hexagonal GaN, Mn_Ga-Si_Ga pair, minimum-energy configuration at every charge state by HSE (remark: not checked against measurements) → lowest principal elastic dipole moment at charge +1 and EF = Ev (positive sign: defect expands the lattice) -9.7 eV, median eigenvalue of Pij for q = +1 and EF = Ev (positive = lattice expansion) -3.1 eV, P_max(q = +1, EF = E_VBM), largest eigenvalue of the elastic dipole tensor (positive = expansion) -1.1 eV
vacancy-compensated In-doped Zn₀.₆₇Mg₀.₃₃O in the layered hexagonal phase, kept flat, with 12.5% In and 6.25% vacancies per cation site, 0 GPa, Zn₂₃Mg₁₆In₆O₄₈ quasirandom supercell, single configuration by r2SCAN+rVV10 → effective coordination number around O 4.3, mean bond length around O 2.041 Å
Ga interstitial in a-Al₃O₃N, in charge state +1, mean value across supercells by HSE06 on r2SCAN geometries (remark: not checked against measurements; a learned potential made the glass; a lower path may be missing) → barrier to diffuse 10 Å from its lowest-energy site 2.88 eV
corundum (Al₂O₃), Taᵢ, minimum-energy configuration at every charge state by r²SCAN (remark: the same atoms are lower as another defect; a doubtful state; the supercell may bias an open shell's anisotropy; not checked against measurements) → change in formation energy per unit tensile biaxial strain in the (001) plane for charge state +4 with the Fermi level at the valence band maximum -224 meV/%, rate of change of formation energy with axial tensile strain, stress applied along [100] only, charge +4, electron chemical potential at the valence band maximum -79 meV/%
amorphous 2:1:2 indium-gallium-zinc oxide, O atom (bonded to 2 In, 1 Ga and 1 Zn; to 1 In, 1 Ga and 1 Zn without the defect; 3.74 Å from the defect) at an O vacancy (charge +2; the missing O was bonded to 2 In, 1 Ga and 1 Zn; nearest metals Ga at 1.6 Å, Zn at 2.1 Å, In at 2.6 Å, In at 2.8 Å and Zn at 3.4 Å) by r²SCAN (remark: not checked against measurements; a learned potential made the glass; without the cell's charged background, about 0.2 eV higher per unit of positive charge; with the core hole its sign may differ) → initial-state ΔBE(O 1s) vs. the O mean in the defect-free film -0.13 eV, O 1s binding energy shift without final-state effects, relative to the same atom in the absence of the defect -0.06 eV
O vacancy with Mg in place of Hf beside it near the interface of monoclinic HfO2(001) on amorphous SiO2, at a depth of 0.7 Å in monoclinic HfO₂ from interface 1 by HISS (remark: one site in one model; the same calculation in HSE06 missed its lab check) → thermodynamic transition level ε(0/-1) referenced to the valence band maximum of monoclinic HfO₂ 5.81 eV
vacancy-compensated Ge-doped ZnO in the layered hexagonal phase, kept flat, with 4.17% Ge and 4.17% vacancies per cation site, 0 GPa, Zn₄₄Ge₂O₄₈ quasirandom supercell, single configuration by GGA-PBEsol (remark: not checked against measurements) → ΔE relative to wurtzite 91.1 meV per formula unit
the first transition state in the aqueous cleavage of the Sc-O bond of Sc(OH)F(H2O)-OSc(OH)2(H2O) (a cluster model of Sc2O3) by F⁻, 3 further explicit waters, etchant at 1 mol/L, a path on which the metal first binds the new group; at this point: Sc-F forms by ωB97M-V/SMD//B3LYP-D4 → Wiberg bond index of the forming Sc–F bond 0.12
As vacancy with added N near the Al₂O₃/As-terminated GaAs(001) interface, 0.7 Å beneath the top (001) surface of GaAs, As-terminated, in contact with Al₂O₃, interface 1 by TASK (remark: one site in one model; one charge is only metastable; the same calculation in HSE06 missed its lab check) → thermodynamic charge-state transition energy (+1/0) from the valence band top of GaAs -0.17 eV
the reactant complex of the gas-phase ligand exchange W((CH3)3CN)2(N(CH3)2)2 + BH3 → WH((CH3)3CN)2(N(CH3)2) + BH2N(CH3)2, singlet by ωB97X-D3(BJ) → W–N distance (bond broken in the reaction) 2.16 Å, MBO of the W–N bond that breaks in the reaction 0.50, B–H distance (bond broken in the reaction) 1.24 Å, MBO of the B–H bond that breaks in the reaction 0.80, W-H bond distance (bond that forms during the reaction) 2.27 Å, W-H Mayer bond order (bond formed by the reaction) 0.15
antimonselite (Sb₂Se₃), Wᵢ by HSE (remark: the guest may have taken a host atom's site) → shortest W–Se separation, defect charge +2 2.42 Å
reaction Mo(CH2CHCH2)Cp(CO)2* + O* → Mo(CH2CHCH2)(CO)2* + cyclo[CH(O)CHCHCHCH]* on Mo(321) precovered with 10.8 O per nm², simulation cell of 1.67 nm² in the surface plane by RPBE//rev-vdW-DF2 (remark: an adsorbed state may be short-lived; it may split as it lands; the barrier may be far too high, as the path may not begin at the reactant's lowest pose; only an estimate, as no saddle converged) → activation energy relative to the separately adsorbed reactants 4.61 eV
In1 P1 (space group F4̄3m, cubic), ordered Si-for-P substitution (1 per 8 P sites), electrically neutral F4̄3m cell of In₈P₇Si, tensile test along [111], fully relaxed apart from the imposed strain by RPBE (remark: not checked against measurements; earlier instabilities weren't tested) → ideal tensile strength (ITS, first local maximum in true stress) 8.98 GPa, engineering tensile strain at peak stress 15 %, Δσ_ideal/σ_ideal(pure host) -3.4 %
hydroxylated (101) face of α-cristobalite SiO₂ with 4.9 OH nm⁻² present as single silanols, loss peak (mostly the O-H stretch of weakly hydrogen-bonded OH bonded to Si; the lower in wavenumber of 2 such) in the infrared difference spectrum (after less before, reacting groups only, field normal to the surface, 20 cm-1 line width) of the step O-Hf(C5H5)2Cl* + H2O → O-Hf(C5H5)2(OH)* + HCl (earlier: HfCp2Cl2 binds at O-H and loses Cl as HCl), lateral cell size 1.6 nm² by r2SCAN+rVV10 (remark: such values missed their lab check in r2SCAN+rVV10; the product may have lower forms) → wave number (harmonic) 3674 cm⁻¹
amorphous In-Ga-Zn oxide (In:Ga:Zn = 1:4:1), Ga atom (bonded to 4 O; 2.89 Å from the defect) at an O vacancy holding two H (charge 0; as two H on metals; the missing O was bonded to 1 In, 1 Ga and 1 Zn; nearest metals Ga at 1.7 Å, Zn at 2.1 Å, In at 2.3 Å, Ga at 3.3 Å and Ga at 3.7 Å) by LAK on r2SCAN geometries (remark: such values missed their lab check; a learned potential made the glass) → ⁷¹Ga quadrupole coupling C_Q (eQV_zz/h) 17.1 MHz
the reaction Co(iPr-dad)2* → Co(CH3CH(CH3)NCHCNCH(CH3)CH3)(iPr-dad)* + H* on Co/Si-terminated CoSi(100) precovered with 5.1 Cl per nm², 1.56 nm² cell, iPr-dad: 1,4-diisopropyl-1,4-diazabutadiene by harmonic transition-state theory on r2SCAN+rVV10//rev-vdW-DF2 (remark: the same calculation in rev-vdW-DF2 missed its lab check on clean surfaces' barriers; the energy of spin polarization is rev-vdW-DF2's; the barrier may be far too high, as the path may not begin at the reactant's lowest pose; the slab's lower magnetic state isn't used; may be too fast, as any rise to the separated fragments isn't counted) → log₁₀ of the forward rate constant kf (s⁻¹) at 200 °C 6.2, log₁₀ of the forward rate constant kf (s⁻¹) at 300 °C 7.3, log₁₀ of the forward rate constant kf (s⁻¹) at 400 °C 8.1
Si dangling bond (backed by two Si and one O) with added H near the interface of Al-doped HfO2/SiO2 on Si(001), top interface SiO₂/Si(001), no. 1, 0.6 Å on the Si side by r²SCAN (remark: one site in one model; a lower structure may be missing; the same calculation in HSE06 missed its lab check) → E_bind of H (isolated-atom reference, positive = stable against loss of the atom), same charge 0 with and without the atom 3.64 eV, energy gained on binding a free hydrogen atom when the Fermi level lies at the valence band maximum of silicon 3.57 eV, dissociation energy to release a free H atom with the Fermi level at midgap of Si (positive if bound) 3.64 eV, hydrogen binding energy referenced to the free atom for a Fermi level at the silicon conduction band edge (positive when bound) 3.64 eV
second transition state in the aqueous cleavage of the Si-Si bond of Si(NH2)3-SiH3 (a cluster model of silicon-rich nitride) by OH⁻, 3 further explicit waters, etchant at 1 mol/L, associative path; at this point: Si-Si breaks by ωB97M-V/SMD//B3LYP-D4 → Si-Si WBO (bond to leaving group) 0.40, intrinsic atomic orbital partial charge on the central silicon atom 1.63 e, leaving Si atom charge (IAO) -0.15 e
amorphous indium-gallium oxide (2:1 In:Ga), O atom (of those within 4 Å) whose 1s level changes most at an O vacancy holding one H (charge -1; with two electrons trapped on metals) by LAK ΔSCF on r2SCAN geometries (remark: not checked against measurements; a learned potential made the glass; without the cell's charged background, about 0.2 eV higher per unit of positive charge; most sites may ionize in a larger cell; some sites aren't minima in HSE06; some sites include a lasting rearrangement of the glass; most sites are probably less stable than at charge +1) → average O 1s chemical shift from the mean oxygen binding energy in the defect-free film (23 sites) -0.17 eV, Eb(O 1s, lowest of 23 sites) − Eb(O 1s, defect-free film mean) -1.27 eV, O 1s chemical shift with respect to the average O 1s binding energy in the defect-free film, highest of 23 sites 0.54 eV, chemical shift of the O 1s binding energy with respect to its average in the defect-free film, averaged over the 7 O atoms bound to 2 In and 1 Ga -0.26 eV, chemical shift of the O 1s binding energy with respect to its average in the defect-free film, averaged over the 3 O atoms bound to 2 In and 2 Ga -0.03 eV, chemical shift of the O 1s binding energy with respect to its average in the defect-free film, averaged over the 5 O atoms bound to 3 In and 1 Ga -0.06 eV
titanium-doped Hf₀.₅Zr₀.₅O₂ in the polar Pca2_1 phase, Ti on 12.5% of cation sites, (111)-oriented film at 0% epitaxial strain, biaxial, one Hf₁₄Zr₁₄Ti₄O₆₄ special quasirandom structure, uniform switching in which polar layers become spacers and vice versa by r2SCAN+rVV10 (remark: not checked against measurements) → energy of the switched state relative to the initial state, with the dopant sites unchanged 0.1 meV per formula unit, ferroelectric polarization Ps along c, half of the total reversal 2P_s 52.5 μC cm⁻², Ps (⊥ film plane) 30.6 μC cm⁻²
gaseous Ni(SiHCl2)(tmeda)Cl, tmeda: tetramethylethylenediamine by PW6B95-D3(BJ)//ωB97X-D3(BJ) → singlet–triplet energy difference (triplet minus singlet) 13.6 kJ mol⁻¹
β-hydrogen elimination Ru(C2H5)Cp(CO)2* → Ru(C2H4)Cp(CO)2* + H* over Ru(0001) precovered with 7.5 NH per nm², simulation cell of 1.59 nm² in the surface plane by rev-vdW-DF2 (remark: this method missed its lab check on clean surfaces' barriers; the layer has a lower arrangement that the search missed) → activation energy from the adsorbed reactant 1.13 eV
Al1 C1 V2 (space group P6₃/mmc, hexagonal), oxygen trapped by the vanadium vacancy, O adjacent to 3 Al and 1 V, including the cost of creating the V vacancy, relative to gas-phase O₂ and pure vanadium by RPBE on rescaled r2SCAN geometries (remark: not checked against measurements) → solution energy without ZPE correction 0.44 eV, energy of solution corrected for zero-point vibrations using r2SCAN frequencies 0.49 eV
3C-SiC (space group F-43m), Al on Si's site next to B on Si's site, 3C polytype, charge -1, spin 1/2, about Cs symmetry by DD-PBE0 on HSE06 geometries → integrated spin density summed over all Al sites 0.06 electrons, integrated spin density summed over all B sites 0.01 electrons, integrated spin density summed over all C sites 0.88 electrons, integrated spin density summed over all Si sites 0.05 electrons
a shorted capacitor of tetragonal (P4mm) BaTiO3 (001) between Al(001) electrodes, 17 cation planes thick, ending in BaO, fcc Al strained to fit the film, started as one domain, polarity named as it started, planes counted from the interface that the polarization points away from by r2SCAN+rVV10 (remark: not checked against measurements; the film split into two opposed domains, so its polarization and field are only means; an electrode reconstructed) → average cation charge from Bader analysis in cation layer 13 1.56 e, average cation charge from Bader analysis in cation layer 14 2.25 e, average cation charge from Bader analysis in cation layer 15 1.56 e, average cation charge from Bader analysis in cation layer 16 2.22 e, average cation charge from Bader analysis in cation layer 17 1.48 e
C1 Nb1 (space group Fm3̄m, cubic), hafnium diffusing by the vacancy mechanism, substitutional on the Nb site, paired with V_Nb by PBEsol on r2SCAN geometries (remark: not checked against measurements; the ideal crystal is unstable in this method; activation energies built on it missed their lab check) → migration barrier in all three dimensions 5.40 eV, energy of the highest solute–vacancy exchange transition state above the lowest-energy solute–vacancy pair 5.40 eV
amorphous indium-gallium oxide (3:1 In:Ga), O atom (bonded to 4 In; 3.40 Å from the defect) at an O vacancy (charge +2; the missing O was bonded to 4 In; nearest metals In at 2.1 Å, In at 2.2 Å, In at 2.4 Å, In at 2.6 Å and In at 3.5 Å) by LAK on r2SCAN geometries (remark: such values missed their lab check; a learned potential made the glass; the structure isn't a minimum in HSE06) → NQCC C_Q for ¹⁷O -3.27 MHz
Si dangling bond back-bonded to three Si atoms near the HfO₂/Si(001) interface, 0.7 Å into the Si from interface 2, the lower (001) face of Si against HfO2, total charge 0, reaction: Si-F + H2O → Si-OH + HF by r²SCAN (remark: one path at one site in one model; an end point may not be fully relaxed; more than one step, with one saddle converged; the path dips below its start; the path dips below its end; only H's modes are counted, with one too many at the saddle; not checked against measurements) → ZPE correction to the forward barrier (H) -0.092 eV, ZPE correction to the forward barrier (D) -0.065 eV, zero-point energy correction to the reverse barrier for hydrogen -0.045 eV, zero-point shift of the backward barrier, ²H -0.032 eV, ZPE(final state) − ZPE(initial state), H isotope -0.047 eV, zero-point energy correction to the reaction energy, with deuterium -0.033 eV
rhombohedral LaAlO₃ (space group R3̄c, rhombohedral), Cu_Al, charge +2, atom: O with 1 Cu at 1.90 Å, 1 Al at 1.99 Å and 4 La at 2.48 to 2.97 Å, 1.9 Å from the defect by r²SCAN (remark: the ground state's spin is unsure) → ground-state q_Bader(O) -1.25 e
a shorted capacitor of tetragonal (P4mm) BaTiO3 (001) between Pt(001) electrodes, 17 cation planes thick, ending in BaO, fcc Pt strained to fit the film, abrupt single-domain model, with Pb in place of all the outermost cations at its top interface, polarized away from the top interface, planes counted from the interface that the polarization points away from by r2SCAN+rVV10 (remark: not checked against measurements) → out-of-plane polar cation–anion displacement in cation layer 1 0.31 Å, out-of-plane polar cation–anion displacement in cation layer 2 0.08 Å, out-of-plane polar cation–anion displacement in cation layer 3 0.18 Å, out-of-plane polar cation–anion displacement in cation layer 4 0.15 Å, out-of-plane polar cation–anion displacement in cation layer 5 0.15 Å, out-of-plane polar cation–anion displacement in cation layer 6 0.15 Å
wurtzite AlN, Zr_Al, charge 0, spin 1/2, about Cs symmetry, nucleus: Al with 4 N at 1.85 to 1.90 Å, 3.25 Å from the atom with the most spin, mean of 2 alike by HSE → ²⁷Al CQ 2.42 MHz, asymmetry parameter η 0.69, atomic spin population (Voronoi partitioning) 0.009 electrons, p-orbital spin population in the atom's PAW sphere 0.002 electrons, d-projected spin magnetization within the atom's PAW sphere 0.001 electrons
SiH(CH₃)₃ + SiH₄ → SiH₂(CH₃)₂ + SiH₃CH₃ (gas-phase ligand exchange) by ωB97M-V//ωB97X-D3(BJ) (remark: not checked against measurements) → enthalpy of reaction at 298 K 4.7 kJ mol⁻¹, ΔG_rxn (100 °C, 1 bar) -1.5 kJ mol⁻¹, ΔG_rxn (200 °C, 1 bar) -3.2 kJ mol⁻¹, ΔG_rxn (300 °C, 1 bar) -4.8 kJ mol⁻¹, ΔG_rxn (400 °C, 1 bar) -6.5 kJ mol⁻¹